First-principles data

Cs2SrMgH6 [Fm-3m, No. 225] / DFT (r2SCAN) / net moment 0.00 μB/atom